Calculated properties

Formula & Space group & System & Theory & Remark & Result & experiment \\
\hline
Cr2B3 & Cmcm & - & r2SCAN & - & computed E$_g$ 0.00 eV & - \\
LiU$_3$O$_8$ & P-6, no. 174 & - & HSE06 & - & enthalpy of formation -3.42 eV/atom & - \\
Hf2GaC & P63/mmc & (10-10) surface, slab: large & r2SCAN & - & r2SCAN-calculated hydrogen adsorption energy ΔE_H -0.85 eV; r2SCAN-calculated nitrogen adsorption energy ΔE_N -2.17 eV; E$_{ads}$(H) − E$_{ads}$(N) (r2SCAN) 1.32 eV & - \\
Zr$_2$V$_2$FeCo & Amm2, no. 38 & - & r2SCAN & 36% if the elements aren't told apart & fractional area of the dominant set of symmetry-equivalent faces on the Wulff polyhedron 25.7 % & - \\
CaScPt$_2$ & P4/mmm, no. 123 & - & r2SCAN & - & net magnetic moment μ 0.00 μB/atom & - \\
DyPt2Ge2 & No. 139 & - & r2SCAN & - & ρ 12.56 g/cm³; decomposition energy (negative if stable) 89 meV/atom; D(E$_F$) 0.46 per eV per atom & - \\
Co$_{13}$Pt$_3$ & P-6m2, no. 187 & O$_{\mathrm{i}}$ & r2SCAN & - & E$_b$ of one added O atom 0.95 eV; volume occupied by a single inserted O atom 8.6 Å³; change in total magnetization of the cell upon insertion of one O atom 0.67 μ_B & - \\
TaV$_2$C$_2$ & R-3m, no. 166 & O$_{\mathrm{i}}$ & r2SCAN & - & change in total magnetization of the cell upon insertion of one O atom 0.61 μ_B & - \\
Sc$_2$InS & P6$_3$/mmc, no. 194 & (10-12) surface plane & r²SCAN+rVV10 & - & surface energy per unit area 1.34 J m-2 & - \\
ThSbSe & P4/nmm & - & r2SCAN & - & ρ 8.90 g/cm³; decomposition energy (negative if stable) 35 meV/atom; cohesion energy 5.12 eV/atom; D(E$_F$) 0.44 per eV per atom & - \\
Mg$_2$InSbN$_4$ & Pmn2$_1$, no. 31 & H$_{\mathrm{i}}$ & a hydrogen-like model (on r²SCAN's band mass) & a hydrogen-like estimate & position of the defect's donor level below E$_{CBM}$ 0.03 eV; deepest defect transition level, from the nearer of the VBM and CBM 0.03 eV & - \\
Ca2Bi2Se5 & P-3m1 & - & r²SCAN+rVV10 & - & ρ 5.94 g/cm³; decomposition energy (negative if stable) 15 meV/atom; cohesion energy 3.83 eV/atom & - \\
BaHgGeTe$_4$ & Ama2, no. 40 & (110) surface plane & r²SCAN+rVV10 & - & surface energy per unit area 0.37 J m-2 & - \\
MnTa$_4$C$_2$S$_4$ & R-3m, no. 166 & - & r²SCAN+rVV10 & - & volume 14.9 Å³ per atom & - \\
NiSb$_3$ & Im-3, no. 204 & - & r2SCAN & - & volume 24.2 Å³ per atom & - \\
Ni$_{12}$Pt$_2$Si$_7$ & P-6, no. 174 & V$_{\mathrm{Pt}}^{0}$, Pt-rich & PBEsol & - & formation energy E$_f$ 0.94 eV & - \\
Zr$_4$O & R-3, no. 148 & (11-23) surface plane & r2SCAN & - & surface energy per unit area 1.90 J m-2 & - \\
MgHg$_2$Se$_2$S & Cmc2$_1$, no. 36 & (110) surface plane & r²SCAN+rVV10 & - & surface energy per unit area 0.36 J m-2 & - \\
Cd3BeSe4 & P-43m & interstitial F & r²SCAN+rVV10 & may include the filling of a band & E$_b$ of one added F atom 2.34 eV & - \\
MoSi & P4/nmm, no. 129 & - & PBEsol & - & ρ 7.48 g/cm³; decomposition energy (negative if stable) 47 meV/atom; D(E$_F$) 0.32 per eV per atom & - \\
Ga2V3O8 & P63mc & - & r2SCAN & - & modulus of rigidity 89 GPa; Young's modulus E 231 GPa & - \\
Pb2Tb2O7 & Fd-3m & - & HSE06 & 4f levels left out & computed direct band gap 2.29 eV & - \\
LiGd$_5$ & Pmma, no. 51 & - & r2SCAN & - & volume 31.6 Å³ per atom & - \\
wurtzite-kesterite copper zinc silicon sulfide & - & - & DD-RSH-CAM with spin-orbit coupling & - & computed E$_g$ 3.73 eV & Cu2ZnSiS4 (α, orthorhombic): band gap 3.25 eV \\